* reduced-density amorphous InGaZnO4 (ρ = 4.75 g cm⁻³), O atom (neighbours Zn at 1.79 Å (which has 3 O), In at 2.09 Å (5 O), In at 2.26 Å (5 O); 3.45 Å from the defect) at an O vacancy (charge +1; the missing O was bonded to 2 In and 1 Zn; nearest metals In at 2.0 Å, In at 2.5 Å, Zn at 2.7 Å, Ga at 3.3 Å and In at 3.6 Å): DFT (r2SCAN) (remark: a learned potential made the glass; this form is never the stable one in HSE06) s-orbital spin population in the atom's PAW sphere 0.005 electrons, atomic p spin population (PAW sphere) 0.087 electrons